First-principles data

Task: estimate the PET-OMat-S (machine-learned potential) result for Ti4TaGe5 (titanium tantalum germanide) [P4/mmm, No. 123].
Answer: cell volume per atom 16.2 Å³/atom

Q: What does PET-OMAD-S (machine-learned potential) give for Sc5In4Sn intermetallic [P4/mmm, No. 123]?
A: The cell volume per atom is 21.6 Å³/atom.